## Ti6Rb2O13 (C2/m)
hybrid DFT (HSE06) results
electronic dielectric constant: 3.40
lowest Γ-point optical vibrational wavenumber: 42 cm-1
highest zone-centre phonon wavenumber with the longitudinal-optical (LO) correction: 997 cm-1

## CuK2CsSi4 (Ama2)
DFT (r2SCAN) results
mean atomic volume: 32 Å^3/atom

## CaAs (P6_3/mmc)
r2SCAN+rVV10 results
solar absorptivity of a planar surface: 57 %
plasmonic quality factor −ε1/ε2 at 633 nm: 0.00
reflectance at 633 nm: 46 %
visible light transmittance of a film 10 nm thick: 76 %
reflectance difference between polarizations at 633 nm: 71 points

## Sc2SbTe (P63/mmc)
r2SCAN+rVV10 results
mean atomic volume: 25 Å^3/atom

## Ga2ZnAsP2H3Se (Pm)
the Wannier-Mott model (on r2SCAN's masses and permittivity) results
effective Bohr radius of the Mott-Wannier exciton: 31.6 Å
Wannier–Mott exciton Rydberg energy Ry*: 0.034 eV

## YCu2Ge2 (I4/mmm)
r2SCAN+rVV10 results
calculated Eg: 0.0 eV

## ordered CuTe0.5S1.5 (Cc)
DFT (r2SCAN) results
electronic dielectric permittivity εel (r2SCAN meta-GGA): 12.02

## ZnHg2Li2 (P4/m)
r2SCAN, from the optical spectrum results
Drude plasma frequency: 7.00 eV

## MgSrF4 (Cmc2_1)
DFT (r2SCAN) results
electronic dielectric constant: 2.10
lowest Γ-point optical vibrational wavenumber: 61 cm-1
highest zone-centre phonon wavenumber with the longitudinal-optical (LO) correction: 574 cm-1
mean infrared-active phonon frequency: 84 cm-1

## IrLaP (I4_1md)
DFT (r2SCAN) results
mean atomic volume: 21 Å^3/atom

## PdCs3H3 (P4/mmm)
DFT (r2SCAN) results
mass density: 4.17 g/cc
energy relative to competing phases: 44 meV/atom
atomization energy per atom: 2.13 eV per atom

## InTlLi2 (Fm-3m)
linear response in PBEsol results
electron-phonon coupling constant λ: 0.69